Simulation summary

Ga substituting for As near the interface of HfO$_{2}$ on GaAs(110), IF 1, upper (110) GaAs face against HfO$_{2}$, depth 7.3 Å in GaAs, NN: 4 Ga by DFT-HSE06 (remark: one site in one model; this method missed its lab check) -> vertical charge transition level above the GaAs VBM (charge +1 → 0) 0.22 eV, relaxation energy after the vertical transition from charge +1 to 0 0.23 eV, configuration coordinate displacement ΔQ for the +1/0 transition 3.6 amu^½ Å